At the r2SCAN level, the $\mathrm{Hf_{Ti}}$ defect (site 1 of 2) in Ti$_{2}$Si$_{2}$MoC$_{5}$ (P3m1, trigonal) (on 1 of 8 sublattice sites) shows a substitution energy of 0.08 eV.

According to optB86b-vdW, the (010) face of NiAgIn$_{2}$ (Imm2, orthorhombic) (film thickness 10.8 Å) (remark: doubtful: it includes the strain energy of another functional's geometry) has a surface energy of 1.13 J/m².